r²SCAN run on Al3Zr (I4/mmm), Ti on Al's site, the 4d Al site, D023 structure finished: relaxation volume (200-site supercell) = 3.7 Å³, distance from the defect atom to the nearest Al atom = 2.83 Å, Bader charge of the Ti defect atom = 0.88 e
r²SCAN run on c-Si, substitutional N atom (NSi), energetically preferred configuration in each charge state finished: relaxation volume (charge 0) = -18.7 Å³, slope of the formation energy with tensile biaxial strain in the (001) plane (charge 0) = 143 meV/%, slope of the formation energy with tensile strain under uniaxial stress along [110] (charge 0, minimum over orientations) = 8 meV/%, slope of the formation energy with tensile strain under uniaxial stress along [110] (charge 0, maximum over orientations) = 126 meV/%
DD-r2SCAN run on monoclinic HfO2 (P21/c, No. 14), Ti interstitial (Ti_i), energetically preferred configuration in each charge state (remark: not checked against measurements) finished: relaxation volume (charge +3, Fermi level at the valence band top) = 6.9 Å³, relaxation volume (charge +3, Fermi level at the conduction band bottom) = 10.7 Å³
DD-r2SCAN run on bixbyite In2O3 (Ia-3, No. 206), Ni on the In site (NiIn), energetically preferred configuration in each charge state (remark: not checked against measurements) finished: relaxation volume (charge 0) = -9.3 Å³